Computed values

| Compound | Space group | Method | Result |
|---|---|---|---|
| La3IrO7 | Cmcm | DFT (r2SCAN) | electron mass (along c) 1.6 m_e; electron mass (along a) 8.4 m_e; electron mass (along b) 19 m_e |
| Pt2CuSe4 | Fd-3m | DFT (r2SCAN) | states at Fermi level with spin-orbit coupling 0.59 per eV per atom |
| Zn2Au2PdLa | Cmmm | DFT (r2SCAN) | electrons per atom (filled shells, La 5d) 2.3; band centre from the Fermi level (filled shells, La 5d) -2.79 eV; electrons per atom (filled shells, La 4f) 0.2; band centre from the Fermi level (filled shells, La 4f) -2.50 eV; electrons per atom (filled shells, Pd 4d) 9.5; band centre from the Fermi level (filled shells, Pd 4d) -2.82 eV |
| Sr2Rh3Sn5 | Ibam | DFT (r2SCAN) | volume 23.0 Å³ per atom |
| C10H24GaN3 | P-1 | r2SCAN+rVV10 | elastic constant (C45) -0.4 GPa; elastic constant (C46) 1.0 GPa; elastic constant (C56) -0.2 GPa |
| ZnSr2Si | Amm2 | DFT (r2SCAN) | elastic constant (C44) 23.8 GPa; elastic constant (C55) 22.3 GPa; elastic constant (C66) 29.1 GPa |
| LaCa2NaO4 | P2/m | DFT (r2SCAN) | mean Bader charge (Na) 0.86 e; mean Bader charge (Ca) 1.54 e; mean Bader charge (La) 2.00 e; mean Bader charge (O) -1.48 e |
| LuB6O9(OH)3 | R3c | hybrid DFT (HSE06) | theoretical band gap 7.92 eV |
| RuAg3O4 | P4122 | r2SCAN shifted to the HSE06 gap | refractive index at long wavelengths 3.03; electronic permittivity 9.17; refractive index at 589 nm 3.83; birefringence at long wavelengths 0.042; birefringence at 589 nm 0.142; onset of direct absorption at 1 per μm 1.65 eV |
| CaPtF6 | R-3 | GW (G0W0@r2SCAN) | theoretical least direct gap 7.10 eV; quasiparticle weight at valence top 0.80; quasiparticle weight at conduction bottom 0.82; theoretical band gap with spin-orbit coupling 6.85 eV; theoretical least direct gap with spin-orbit coupling 6.91 eV |
| BaLa2MgRu | P4/mmm | DFT (r2SCAN) | nearest neighbours (La–Ru) 2.73 Å; nearest neighbours (Mg–Ru) 2.83 Å; nearest neighbours (Ba–Mg) 3.86 Å |
| Al6VZr | P4/mmm | DFT (r2SCAN) | quadrupole coupling size (V) 6.22 MHz; highest NQR line (V) 1.33 MHz |
| Zn5Tm | P63/mmc | DFT (r2SCAN) | formation energy -0.31 eV per atom |
| PbNaFrF6 | P312 | hybrid DFT (HSE06) | theoretical band gap 5.55 eV |
| Zn4IrNiLa2 | Amm2 | DFT (r2SCAN) | states at the Fermi level 0.46 per eV per atom |
| ZnPtIr2Sc4 | R-3m | DFT (r2SCAN) | reflectance (450 nm) 31 %; reflectance (550 nm) 43 %; reflectance (633 nm) 52 %; reflectance (650 nm) 54 % |